r2SCAN+rVV10 gives I substituting for Se (next to 1 Mo and 2 W) in TaWMo2Se8 (space group Pmm2) (1 in 16) a DOS near EF (about ±0.4 eV) of 0.234 states/eV per atom.

PBEsol gives a neutral Al vacancy in AlCu (space group R-3m) (32-atom cell) a DOS near EF (about ±0.4 eV) of 0.354 states/eV per atom.

revPBE gives O_N (next to 6 Hf) in monoclinic ordered Hf₀.₆Zr₀.₄N (space group C2/m) (sublattice concentration 1/15) a DOS near EF (about ±0.4 eV) of 0.315 states/eV per atom.

PBE predicts that Hf substituting for Y in YRu2Si2 (space group I4/mmm) (1 in 5) has a DOS near EF (about ±0.4 eV) of 0.459 states/eV per atom.

WC predicts that orthorhombic Pb₃CdSn₂Te₄Se₂ (space group Cmmm) has a DOS near EF (about ±0.4 eV) of 0.128 states/eV per atom.

PBEsol gives Hf_Ta in rhombohedral barium tantalum oxide (BaTa₃O₆) (space group R3m) (11.1% Hf-doped) a DOS near EF (about ±0.4 eV) of 0.351 states/eV per atom.

PBEsol gives As substituting for Si (site 3 of 4) in ZrPt3Si4 (space group Pm) (1 in 16) a DOS near EF (about ±0.4 eV) of 0.473 states/eV per atom.

LAK predicts that W_Ta in hexagonal TaB₂ (sublattice concentration 1/8) has a DOS near EF (about ±0.4 eV) of 0.297 states/eV per atom.

PBE gives Bi_Ti in delta-TiN (sublattice concentration 1/16) a DOS near EF (about ±0.4 eV) of 0.381 states/eV per atom.

PBE gives monoclinic MgYLu intermetallic (space group C2) a DOS near EF (about ±0.4 eV) of 1.317 states/eV per atom and a mixing enthalpy with respect to R32 MgY₂ and R32 MgLu₂ of 6.913 meV/atom.

PBE predicts that neutral Vac_Sn (site 2 of 2) in monoclinic Sn₂Si₄C₅Ge (space group Pm) (cell size N_atoms = 24) has a DOS near EF (about ±0.4 eV) of 0.159 states/eV per atom.

PBE gives Al_Cu (site 1 of 5) in monoclinic magnesium copper sulfide (MgCu₅S₆) (space group Cm) (10% Al-doped) a DOS near EF (about ±0.4 eV) of 0.692 states/eV per atom.

rSCAN predicts that Pt_Rh in ThCr2Si2-type BaRh₂As₂ (25% Pt-doped) has a DOS near EF (about ±0.4 eV) of 0.738 states/eV per atom.

r²SCAN predicts that a neutral Si vacancy (site 1 of 5) in Ti8Si7Ge (space group P2/m) (32-atom cell) has a DOS near EF (about ±0.4 eV) of 0.613 states/eV per atom.

PBE predicts that Si_As (5-fold site) in CaBe2Ge2-type LaNi₂As₂ (25% Si-doped) has a DOS near EF (about ±0.4 eV) of 0.539 states/eV per atom.

rev-vdW-DF2 gives neutral Sn_Pt in trigonal tin platinum selenide (SnPt₂Se₆) (space group P3̄m1) (cell size N_atoms = 36) (remark: doubtful: the average over energy may be far from the value at the Fermi level itself, and can even change the other way) a DOS near EF (about ±0.4 eV) of 0.217 states/eV per atom.